Calculated properties

crystal, space group, case, theory, remark, isotropic ⁹¹Zr hyperfine coupling a [MHz]
monoclinic ZrO2, P21/c, "F on O's site next to Hf on Zr's site, charge 0, spin 1/2, on the O site with 3 Zr at a mean 2.09 Å, about C1 symmetry, nucleus: Zr with 6 O at 2.12 to 2.26 Å and 1 F at 2.23 Å, with the most spin", PBEsol on HSE06 geometries, "hardly checked against measurements for such a metal; much of the isotropic part may be the PAW potential's error; the isotropic part is numerically unsure by about 3 MHz; the orbital term is left out, and may be large; the isotropic part lacks core polarization", 47.8